First-principles data

DFT-r2SCAN gives the Σ11 (332)[1-10] symmetric tilt grain boundary in bcc Ta a closest Ta-Ta approach of 2.62 Å.